{"compound": "substitutional carbon impurity on a host site 3.9 Å below the stepped (10-15) face of ruthenium", "system": "C relaxes off the site", "method": "r2SCAN+rVV10 on rescaled rev-vdW-DF2 geometries", "remark": "the same calculation in rev-vdW-DF2 missed its lab check on pure metals", "substitution energy (C taken from gaseous CH4 minus 2 H2, Ru returned to solid Ru) [eV]": 4.50}
{"compound": "neutral loss of CO on electron ionization of gaseous MnH(CO) (products: MnH⁺ + CO + 2 e⁻)", "method": "r2SCAN-D4//ωB97X-D3(BJ)", "remark": "not checked against measurements", "thermochemical threshold energy at 0 K [eV]": 8.21}
{"compound": "a-InGaZnO4", "system": "one H2O molecule", "method": "r2SCAN+rVV10", "remark": "not checked against measurements; a learned potential made the glass; for the intact gas, which may also react with the glass", "solution energy at the lowest site (from the free gas, negative if bound, median over 5 cells) [eV]": -0.83, "solution energy at the lowest site with zero-point energy (from the free gas, negative if bound, median over 5 cells) [eV]": -0.73}
{"compound": "NH3* + Cl* → NH2* + HCl* on NiSi(111) (Ni/Si termination)", "method": "r2SCAN+rVV10//rev-vdW-DF2", "remark": "not checked against measurements", "reaction energy (each species adsorbed separately) [eV]": 1.60}
{"compound": "surface step H2O* + Br* → HBr* + OH* on the (321) face of molybdenum", "method": "harmonic transition-state theory on r2SCAN+rVV10//rev-vdW-DF2", "remark": "the same calculation in rev-vdW-DF2 missed its lab check on barriers", "log10 of the forward rate constant in s⁻¹ (200 °C, per site at unit coverages)": 0.4, "log10 of the forward rate constant in s⁻¹ (300 °C, per site at unit coverages)": 2.4, "log10 of the forward rate constant in s⁻¹ (400 °C, per site at unit coverages)": 3.8, "log10 of the backward rate constant in s⁻¹ (300 °C, per site at unit coverages)": 11.2}
{"compound": "the reaction CH* → C* + H* on Al/Sc-terminated Al3Sc(111)", "method": "r2SCAN+rVV10//rev-vdW-DF2", "remark": "the same calculation in rev-vdW-DF2 missed its lab check", "activation barrier from the adsorbed reactant [eV]": 1.56}
{"compound": "beta-Si3N4", "system": "Ti_i center, charge 0, spin 1, about Ci symmetry, nucleus: Ti with 6 N at 2.44 to 2.46 Å and 6 Si at 2.71 to 2.81 Å, part of the defect and with the most spin", "method": "PBEsol on HSE06 geometries", "remark": "transition-metal guests' couplings missed their lab check; this charge is never the stable one; much of the isotropic part may be the PAW potential's error; the orbital term is left out, and may be large", "isotropic ⁴⁷Ti hyperfine coupling a [MHz]": -19.6}
{"compound": "wurtzite AlN co-doped with Zn (8.33% of cation sites) and Sn (8.33% of cation sites)", "system": "stress-free, one quasi-random Al40Zn4Sn4N48 cell, single domain", "method": "DFT-r2SCAN", "remark": "not checked against measurements", "elastic constant C11 [GPa]": 371, "elastic constant C12 [GPa]": 133, "elastic constant C13 [GPa]": 104, "elastic constant C33 [GPa]": 353, "elastic constant C44 [GPa]": 108}
{"compound": "CH3C(CH)NH* → CH3C(CH)N* + H* on the Si-terminated CoSi2(111) surface", "method": "rev-vdW-DF2", "remark": "not checked against measurements", "reaction energy (each species adsorbed separately) [eV]": 0.30}
{"compound": "gaseous Sb(SH)", "system": "name: (sulfanyl)antimony", "method": "B2GP-PLYP-D3(BJ)//ωB97X-D3(BJ)", "remark": "not checked against measurements", "vertical ionization energy [eV]": 7.84, "adiabatic ionization energy [eV]": 7.81, "vertical electron affinity [eV]": 1.30, "adiabatic electron affinity [eV]": 1.38, "anion vertical detachment energy [eV]": 1.38}
{"compound": "2×1-reconstructed Si(100) with both atoms of each dimer terminated by one H apiece", "system": "reaction Si-H* + HfCp(OMe)3 → Si-OMe* + HfH(C5H5)(OMe)2 (HfCp(OMe)3 = (cyclopentadienyl)trimethoxohafnium), 1.18 nm² cell, gas at 10 Pa", "method": "transition-state theory on ωB97M-V//r2SCAN+rVV10", "remark": "r2SCAN+rVV10 missed its lab check on sticking probabilities; the saddle covers only part of the step", "Arrhenius activation energy of the reaction from the adsorbed state (250 °C) [eV]": 0.71, "log10 of the rate constant of the reaction from the adsorbed state in s⁻¹ (250 °C)": 4.5, "log10 of the reverse rate constant in s⁻¹ (250 °C)": 8.7, "log10 of the reaction probability per collision (250 °C)": -9.4}
{"compound": "an interstitial O2 molecule in amorphous In-Ga oxide (In:Ga = 1:5)", "system": "at a site beside a void where it rests at charge 0 as a triplet O2 molecule, with O bonded to no metal, and O bonded to no metal", "method": "DFT-HSE06", "remark": "a learned potential made the glass; not checked against measurements, and a related check on crystals missed; one site in one model; includes a lasting rearrangement of the glass", "transition level below conduction band (0/-2) [eV]": 0.76, "transition level below conduction band (0/-1) [eV]": 0.94, "transition level below conduction band (-1/-2) [eV]": 0.57}
{"compound": "dried amorphous SiO2 surface with strained, exposed Si and a free OH density of 1.4 nm⁻²", "system": "surface Si atom (bonded to 3 O, and to O of the adsorbate; 1.5 Å below the adsorbate-free surface's top heavy atom) beside reacted tBuCOOH (split into C5H9O2 (on Si) and H (on O)), coverage 0.69 per nm²", "method": "r2SCAN ΔSCF on r2SCAN+rVV10 geometries", "remark": "its lab check passed, but had no case like this; one small patch, and a learned potential made the glass; the surface is metastable, as it has a lower form; other products may be lower", "core-level Si 2p3/2 binding energy (from the vacuum level of the adsorbate-free surface, calibrated to one measured line) [eV]": 109.11, "core-level Si 2p3/2 binding-energy shift (relative to the substrate's own line) [eV]": 0.30, "initial-state part of the Si 2p3/2 shift (relative to the substrate's own line) [eV]": 0.31, "final-state (screening) part of the Si 2p3/2 shift (relative to the substrate's own line) [eV]": -0.01}
{"compound": "amorphous Al2O3 with 7.2 OH/nm²", "system": "reaction Si3H8 → SiH(SiH3)2* + H*, 1.11 nm² cell", "method": "ωB97M-V//r2SCAN+rVV10", "remark": "r2SCAN+rVV10 missed its lab check on barriers; a higher saddle may lie on the way; includes a surface proton's move; one patch of a glass that a learned potential made; the slab has a lower form", "activation barrier (from the adsorbed state) [eV]": 1.61}
{"compound": "Cu(111) (clean surface)", "system": "reaction BuNH2 → C4H10N* + H* (by N-H scission; BuNH2 = butylamine), 0.88 nm² cell, gas at 10 Pa", "method": "transition-state theory on rev-vdW-DF2//r2SCAN+rVV10", "remark": "this method missed its lab check on sticking probabilities; assumes that the H is carried off", "log10 of the net rate per site in s⁻¹, ignoring competing reactions (150 °C)": -5.7, "log10 of the net rate per site in s⁻¹, ignoring competing reactions (250 °C)": -4.6, "log10 of the net rate per site in s⁻¹, ignoring competing reactions (350 °C)": -3.8, "log10 of the net rate per site in s⁻¹, ignoring competing reactions (450 °C)": -3.2}
{"compound": "amorphous In-Ga-Zn oxide (In:Ga:Zn = 1:1:4)", "system": "Zn atom (bonded to 4 O at 1.93 to 2.05 Å), defect-free, quenched sample 2", "method": "HSE06 on r2SCAN geometries", "remark": "such values missed their lab check; a learned potential made the glass", "quadrupole coupling C_Q of ⁶⁷Zn [MHz]": -18.0}
{"compound": "amorphous Ga2O3", "system": "one H2O molecule", "method": "transition-state theory on rev-vdW-DF2 on r2SCAN+rVV10 geometries", "remark": "not checked against measurements; a learned potential made the glass; for the intact gas, which may also react with the glass; may be too low, as a cell with no path isn't counted; uncertain by an order of magnitude or more; a real film may be far more permeable; in some cells the gas reacts beyond the saddle, or one of the path's saddles is unconfirmed, so the barrier may be too low", "log10 of the permeability in mol/(m s Pa) (dilute gas, 25 °C, median from one cell)": -57.9, "log10 of the permeability in mol/(m s Pa) (dilute gas, 200 °C, median from one cell)": -42.6, "log10 of the permeability in mol/(m s Pa) (dilute gas, 400 °C, median from one cell)": -34.9}
{"compound": "gaseous AlMe2(StBu)", "system": "name: (tert-butanethiolato)dimethylaluminium", "method": "ωB97M-V//ωB97X-D3(BJ)", "root-mean-square radius of the extra electron's orbital in the relaxed anion [Å]": 2.4}
{"compound": "W(110) (clean surface)", "system": "reaction Hf(NO3)4 → HfN4O12* (with its ring open) at a full inhibitor layer of acetic acid (bound by AcOH → C2H3O2* + ½ H2; 7.4 per nm²), less one molecule per cell,, 1.48 nm² cell", "method": "rev-vdW-DF2//r2SCAN+rVV10", "remark": "not checked against measurements; a higher saddle may lie on the way; an unconfirmed saddle; the inhibitors move aside, over an unknown barrier", "transition-state energy (relative to the separated reactants) [eV]": -1.01}
{"compound": "CH3CHCH2* → CH2CHCH2* + H* on Ir(211) precovered with 3.7 O/nm²", "system": "1.09 nm² cell", "method": "harmonic transition-state theory on RPBE//rev-vdW-DF2", "remark": "the barrier may be too high, as the path starts above the reactants' lowest state", "log10 of the forward rate constant in s⁻¹ (200 °C)": 5.7, "log10 of the forward rate constant in s⁻¹ (300 °C)": 6.9, "log10 of the forward rate constant in s⁻¹ (400 °C)": 7.7, "log10 of the backward rate constant in s⁻¹ (300 °C, per site at unit coverages)": 8.2}
{"compound": "gas-phase dissociative ionization e⁻ + Hacac → CH3CCHC(O)CH3 + OH⁺ + 2 e⁻", "system": "parent molecule: acetylacetone (enol)", "method": "B2GP-PLYP-D3(BJ)//ωB97X-D3(BJ)", "remark": "this method's mean absolute error is over its lab check's limit", "thermochemical threshold energy at 0 K [eV]": 18.04}
{"compound": "monoclinic HfO2", "system": "H_i–F_i complex, charge -1, spin 1/2, about C1 symmetry, nucleus: Hf with 7 O at 2.04 to 2.25 Å, 5.67 Å from the atom with the most spin", "method": "r2SCAN on HSE06 geometries", "remark": "this charge is never the stable one", "net spin on the atom (in its Voronoi cell) [electrons]": 0.009}
{"compound": "TiN", "space_group": "Fm-3m", "system": "in tension along [221], other stresses relaxed", "method": "DFT-PBEsol", "remark": "past the first instability in r2SCAN", "true tensile stress (at 30% tensile strain) [GPa]": 62.7, "true tensile stress (at 32.5% tensile strain) [GPa]": 62.8, "true tensile stress (at 35% tensile strain) [GPa]": 62.2, "true tensile stress (at 37.5% tensile strain) [GPa]": 61.4}
{"compound": "interstitial H near the SiO2/4H-SiC interfaces on both polar faces", "system": "1.5 Å into the amorphous SiO2 from interface 2, the C face, (000-1), of 4H-SiC against SiO2, bonded to 2 O at charge +1, bonded to 1 O at charge -1, Fermi level at the VBM of 4H-SiC, against H2 molecules", "method": "HISS", "remark": "one site in one model; the H stays a proton, with its electrons on the stack's own atoms; not checked against measurements", "formation energy (charge 0) [eV]": 1.04}
{"compound": "amorphous MoO3 slab with a surface OH density of 4.1 per nm², modeling the native oxide on molybdenum", "system": "reaction HfCl4 → HfCl3* + Cl*, 1.46 nm² cell, gas at 10 Pa", "method": "transition-state theory on ωB97M-V//r2SCAN+rVV10", "remark": "r2SCAN+rVV10 missed its lab check on sticking probabilities; an upper limit; from a constrained structure, not a true saddle; one patch of a glass that a learned potential made; with estimated vibrations", "log10 of the rate constant of the reaction from the adsorbed state in s⁻¹ (250 °C)": 7.1}
{"compound": "reaction CH3CHNCH3* → CH3CNCH3* + H* on MnP-type RhSi(011)", "method": "non-spin-polarized r2SCAN+rVV10//rev-vdW-DF2", "remark": "the same calculation in rev-vdW-DF2 missed its lab check; these minima needn't be the lowest", "forward barrier from the local minimum just before the transition state [eV]": 0.334, "reverse barrier from the local minimum just after the transition state [eV]": 0.924}
{"compound": "gas-phase reaction Lu(OEt)3 → Lu(OEt)2 + OEt", "method": "a collision-limit estimate on ωB97M-V//PBE0-D3(BJ)", "remark": "not checked against measurements", "log10 of an upper bound on the high-pressure rate constant in s⁻¹ (200 °C)": -30.9, "log10 of an upper bound on the high-pressure rate constant in s⁻¹ (300 °C)": -22.3, "log10 of an upper bound on the high-pressure rate constant in s⁻¹ (400 °C)": -16.2}
{"compound": "a-Ga-Zn-O (cation ratio Ga:Zn = 1:1)", "system": "Zn atom (neighbours O at 1.95, 1.95 and 2.05 Å; nearest metal Ga at 2.64 Å; 4.6 Å from the defect) at an O vacancy holding one H (charge 0; as H on metal; the missing O was bonded to 2 Ga and 2 Zn; nearest metals Zn at 1.9 Å, Zn at 2.0 Å, Ga at 2.4 Å, Ga at 2.4 Å and Zn at 3.1 Å)", "method": "LAK on r2SCAN geometries", "remark": "a learned potential made the glass; this form is never the stable one in HSE06", "net s spin on the atom (in its PAW sphere) [electrons]": 0.043, "net p spin on the atom (in its PAW sphere) [electrons]": 0.045, "net d spin on the atom (in its PAW sphere) [electrons]": 0.009}
{"compound": "gaseous CF2=C=CF2", "system": "name: tetrafluoroallene", "method": "r2SCAN-D4//ωB97X-D3(BJ)", "adiabatic ionization energy [eV]": 9.73}
{"compound": "cyclo[CCHCH2CHCHCHCHCH] adsorbed on Al-terminated θ-CuAl2(001)", "method": "rev-vdW-DF2", "remark": "this method missed its lab check", "formation energy (against CH4(g) and H2(g)) [eV]": 8.57}
{"compound": "RhAl", "space_group": "Pm-3m", "system": "diffusion of interstitial carbon", "method": "RPBE + harmonic transition-state theory on rescaled r2SCAN geometries and vibrations", "remark": "not checked against measurements", "log10 of the diffusivity in m²/s (100 °C)": -11.4, "log10 of the diffusivity in m²/s (400 °C)": -9.2, "log10 of the diffusivity in m²/s (800 °C)": -8.1, "activation energy of diffusion (Arrhenius slope at 400 °C) [eV]": 0.38, "log10 of the diffusion prefactor D0 in m²/s (400 °C)": -6.3}
{"compound": "single-layer Ga2Se3 with an α-In2Se3-type structure", "system": "at +1% biaxial strain, uniform polarization reversal at fixed lattice, starting with the fourfold metal below and sixfold above, s is the path length over all atoms", "method": "r2SCAN+rVV10", "remark": "not checked against measurements", "electrostatic potential step at s = 0.29 Å (vacuum above minus below) [V]": -1.23, "electrostatic potential step at s = 0.5 Å (vacuum above minus below) [V]": -1.16, "electrostatic potential step at s = 0.74 Å (vacuum above minus below) [V]": -1.03, "electrostatic potential step at s = 0.98 Å (vacuum above minus below) [V]": -0.89, "electrostatic potential step at s = 1.23 Å (vacuum above minus below) [V]": -0.69, "electrostatic potential step at s = 1.59 Å (vacuum above minus below) [V]": -0.46}